Calculated properties

TiHf3S4Se4 (space group Cm, monoclinic); rev-vdW-DF2 (remark: doubtful: it includes the strain energy of another functional's geometry); E_f: -1.46 eV atom⁻¹
RuSeTe (space group P21/c, monoclinic); HISS+SOC; computed lowest direct band-gap energy E_dir: 2.212 eV; m_h* (harmonic average over directions): 0.421 m_e
Sn4S3Se5 (space group P3m1, trigonal), I replacing Se (I_Se) (site 2 of 5), 1 of 15 replaced; HSE06+D3(BJ); computed electronic gap between occupied and empty levels: 0.000 eV
intermetallic Co2Pd3Ni4 (space group C2/m, monoclinic), (001) surface plane, film 22.0 angstroms in thickness; DFT-PBEsol; density of states within about 0.2 eV of the Fermi energy: 1.198 states/eV per atom; spin polarization near E_F: -74.10 %; highest spin moment of any atom: 2.059 μ_B
RaAl2Te4 (space group I422), Cs substituting for Ra, 1 in 4; DFT-r2SCAN; a: 8.941 Å; c: 6.714 Å; average bond length at the dopant site (8 nearest neighbors): 3.825 Å; relative change in volume per atom: 1.839 %
intermetallic Ti3TaIn2 (space group P4/mmm, tetragonal); MS-B86bl; density of states within about 0.4 eV of the Fermi energy: 0.841 states/eV per atom
D019 titanium trialuminide, neutral vacant Ti site (Va_Ti), cell size N_atoms = 48; DFT-r2SCAN; density of states within about 0.4 eV of the Fermi energy: 0.460 states/eV per atom
HgGeTe (space group P3m1, trigonal), Ga replacing Hg (Ga_Hg), 16.7% Ga substitution; r²SCAN+rVV10; a: 4.102 Å; c: 5.373 Å; average bond length at the dopant site (6 nearest neighbors): 2.944 Å; relative change in volume per atom: -3.415 %